Calculated properties

Crystal  Case  Theory  Remark  Result
perovskite SrZrO3 with 1 La for Sr and 1 Li for Sr in 8 formula units  lowest arrangement found, stress-free, space group Pm, pseudocubic axes a ≤ b ≤ c  DFT-LDA  not checked against measurements; the cell is polar, so this may be a frozen ferroelectric's response; includes local shifts around the defects  ionic polarization calculated from formal charges 13.4 μC cm⁻²
pristine Pt(111)  C atom (in C11H10Co2O5; bonded to O and Co; C-O 1.14 Å, C-Co 1.75 Å) of the adsorbed product of the step CCTBA → CO* + C11H10Co2O5* (CCTBA dissociates at its Co-C bond), coverage 0.94 per nm²  RPBE ΔSCF on r2SCAN+rVV10 geometries  not checked against measurements; the program warned about the relaxation's electronic state; the product may have lower forms  core-level C 1s binding-energy shift (relative to C bonded to O and Co in gaseous CCTBA, a mean over 6 such atoms, after adding the adsorbate-free surface's work function) -1.77 eV